Simulation summary

orthorhombic WMo₂N₆ (#21) | HSE06 | calculated band-gap energy 1.12 eV
rhombohedral Ge₃In₂S₆ (#160) | vdW-DF2 | near-Fermi-level density of states (DOS, window half-width ≈ 0.4 eV) 0.167 states/eV per atom
ScRh3 (P63/mmc) | HSE06 | bulk modulus 206 GPa
tetragonal MoTi₂Si (#131) | LDA (remark: doubtful: it includes the strain energy of another functional's geometry) | E_form -0.50 eV atom⁻¹
tetragonal Al₃CuPtRu (#139) | TM (remark: doubtful: the cell and its end members may not have kept one structure) | Ru₂CuAl₃–Pt₂CuAl₃ mixing energy (P4/mmm endmembers as reference) -43.48 meV per atom
BaWSe4 (I41/a) | PBEsol | average volume per atom 31.1 Å^3/atom
TaMoGe2Si2 (Amm2) | mBEEF | average volume per atom 14.5 Å^3/atom
trigonal RbCs₂I₃ (#164), with the lattice vectors of Cs₂RbBr₃ | LDA | calculated direct gap Eg,dir 4.188 eV
orthorhombic Au₅Mo (#65) | PBEsol (remark: not the ground state) | lowest ω_opt(Γ) (< 0 if imaginary) 70.21 cm^-1
monoclinic In₆N₂AsPSb₂ (#8) | LDA | near-Fermi-level density of states (DOS, window half-width ≈ 0.4 eV) 0.186 states/eV per atom
rhombohedral SnIn₂MgO₆ (#146), uniaxial [1-100] strain of +0.5% | HSE06 | calculated band-gap energy 3.44 eV
L12 LaPb3 (Pm-3m) | PBEsol | bulk modulus 56 GPa